Computed values

Crystal; Symmetry; Case; Method; Remark; Result; experimental value
Zr₂CrFe₃ intermetallic; R3̄m; -; r²SCAN+rVV10; not the ground state; magnetic moment 1.03 μB/atom; -
HfCuGa intermetallic; P6̄m2; -; HSE06; -; bulk modulus 131 GPa; -
AlN; F-43m; +4.5% uniaxial strain along [001], other dimensions held; evGW@r²SCAN; -; calculated band gap 5.36 eV; unstrained AlN (zincblende, F-43m): band gap 5.34 eV
ordered FrBr₀.₇₅I₀.₂₅; Cmmm; -; GAM; doubtful; hole mass (harmonic mean over directions) 1.862 m_e; -
francium potassium iodide FrKI₂; R3̄m; (0001) biaxial strain, ε = -3%; PBEsol; -; volume 49.1 Å³/atom; -
TaTiGe; P-62m; -; PBEsol; -; "elastic constant C44 110.6 GPa; Poisson's ratio (Hill average) 0.292; longitudinal speed of sound in a polycrystal 5.352 km/s; transverse speed of sound in a polycrystal 2.899 km/s; elastic Debye temperature 382.5 K"; -
strontium gold bismuth oxide Sr₂AuBiO₆; C2/m; (010) biaxial strain, ε = -0.8%; r2SCAN; -; "energy relative to the unstrained cell 0.945 meV/atom; mean in-plane stress, positive in tension -1.254 GPa"; -
AgSbS; C2/m; at 1.5 GPa; AM05; -; calculated band gap 0.00 eV; -
MgZnCuInS4; I-4; -; LDA; -; volume 20.4 Å³/atom; -
HgIn2Te3Se; Cm; -; mBEEF; -; "hole mass (harmonic mean over directions) 0.255 m_e; energy of mixing from HgIn2Se4 and HgIn2Te4 in the P-42m structure 5.979 meV/atom"; -
LiHfNO; Pmmn; -; LDA; -; electron effective mass 0.57 m_e; -
CdAlSiN3; P21; -1.5% biaxial strain in the (100) plane; r2SCAN; -; lowest optical phonon at the zone centre (negative if imaginary) 116.8 cm⁻¹; -
HfPdZn₂ intermetallic; F4̄3m; -; r2SCAN; without LO-TO splitting; highest zone-center phonon 182 cm-1; -
SnNa₂Cl₅F; Cm; -; PBEsol; -; formation energy -1.57 eV/atom; -
YZnSn₂ intermetallic; P4/nmm; (001) biaxial strain, ε = -0.5%; TM; -; density of states within about 0.2 eV of the Fermi level 0.406 states/eV per atom; -
hafnium zirconium titanium nitride HfZrTiN₂; R3m; -; LDA; -; volume 12.7 Å³/atom; -
lithium indium oxide LiInO₂; I4̄2d; -; PBEsol; -; bulk modulus 73 GPa; -
W₅Al intermetallic; P4/mmm; -; r2SCAN; -; calculated band gap 0.00 eV; -
HfSiCSn; R3m; -; HSE06; -; volume 18.7 Å³/atom; -
titanium gallium oxide Ti₂GaO; R3m; -; LAK; -; "density of states within about 0.2 eV of the Fermi level 0.672 states/eV per atom; mean Fermi velocity 2.188 10⁵ m/s"; -
scandium tantalum vanadium oxide Sc₆TaVO₂; Fm3̄m; -; r²SCAN+SOC; -; "density of states within about 0.2 eV of the Fermi level 0.851 states/eV per atom; largest spin moment on one atom 2.568 μB; largest orbital moment on one atom, in size 0.020 μB"; -
ordered ScTe₀.₅S₀.₅; R3̄m; -; HSE06; -; calculated band gap 0.00 eV; -
Fr2Ga2Bi2O; C2/m; -; r²SCAN+D3(BJ); -; formation energy -0.75 eV/atom; -
Zn₄Mg₂SSe₂Te₃; Pm; -; r2SCAN; -; "mean electronic relative permittivity 6.164; long-wavelength refractive index (mean over directions) 2.483"; -